Simulation summary

We ran HSE06@PBE on Sn4Ge4Te9S3 in P1 (-4.5% uniaxial strain along [100]) (remark: doubtful: the k-points may have missed a band edge, or a crossing of bands) and found that its calculated band gap is 0.65 eV.